(11-20)-oriented V4AuCuC2 surface (P-6m2), slab thickness = 7.2 Å
functional: PBEsol
surface energy: 2.88 J/m²

Sn3ZnO4 (Amm2), two-dimensional crystal, 2L
functional: HSE06+D3
computed band gap: 2.05 eV

(110)-oriented Zr5RhZn4 surface (P4/mmm), slab thickness = 9.4 Å
functional: r2SCAN
mean distance to the nearest neighbour: 2.808 Å
distance between the film's outermost nuclei: 7.253 Å
shortest distance between two atoms: 2.666 Å

orthorhombic SiS2 (Ibam), Fe substituting for Si, 1 in 16
functional: r²SCAN+rVV10
lattice constant a: 5.421 Å
lattice constant b: 9.734 Å
lattice constant c: 5.532 Å
mean distance from the doped site to its 4 nearest neighbours: 2.199 Å
change in volume per atom: -0.007 %